DFT results

When a Ga atom (bonded to 4 O at 1.81 to 1.85 Å) in glassy InGaZnO4 (defect-free, quenched sample 7) is calculated with r2SCAN with semicore states (remark: such values missed their lab check; a learned potential made the glass), the quadrupole coupling C_Q of ⁷¹Ga is -17.5 MHz.